Calculations on a thin (001)-oriented layer of BaNiGe (ca. 8 Å thick, in the ordered crystal's own setting, outermost Ge sites occupied by Ga) with WC yield a work function of 3.47 eV. With r2SCAN+rVV10, we obtain for V_O^{×} (next to 1 W) in WO3 in P63/mcm (24-atom supercell) (remark: doubtful) a net spin moment of the cell of 0.420 μB and a largest spin moment on one atom of 0.054 μB.